Calculated properties

[SOGGA] YRh2Zn3 [P6/mmm]: formation energy = -0.51 eV/atom
[DFT-r2SCAN] SrNiSn2Ge [I4mm]: formation energy = -0.45 eV/atom
[DFT-PBEsol] BaRaZrSnO6 [F-43m]: formation energy = -2.87 eV/atom
[DFT-HSE06] La6SbAs2Te3 [C2/m]: formation energy = -1.78 eV/atom
[vdW-DF2] TiZrPtSe6 [P312]: formation energy = -0.89 eV/atom
[rVV10] Mg5S3Te2 [I-4m2]: formation energy = -1.26 eV/atom
[DFT-r2SCAN] Pb4SSe3 [P4/mmm]: formation energy = -0.68 eV/atom
[DFT-r2SCAN] CsRbHfCl4Br2 [I-4m2]: formation energy = -2.22 eV/atom
[r²SCAN+D3(BJ)] Cs3Br2Cl [Cmcm] (remark: doubtful: it includes the strain energy of another functional's geometry): formation energy = -2.20 eV/atom
[DFT-HSE06] TiNiPtAl [F-43m]: formation energy = -0.90 eV/atom
[DFT-r2SCAN] ZrNbB4 [Immm]: formation energy = -0.91 eV/atom
[AM05] Ru2NiAl3 [P4/mmm]: formation energy = -0.66 eV/atom
[r²SCAN+SOC] CuHf2As3 [P-4m2]: formation energy = -0.73 eV/atom
[BEEF-vdW] Ti2Mo2S5Se3 [P3m1] (remark: doubtful: it includes the strain energy of another functional's geometry): formation energy = -0.93 eV/atom
[DFT-HSE06] Ag4Se3 [I4_1/amd]: formation energy = -0.01 eV/atom
[MACE-MPA-0 (machine-learned potential)] MgPb3SeSTe2 [Pm]: formation energy = -0.55 eV/atom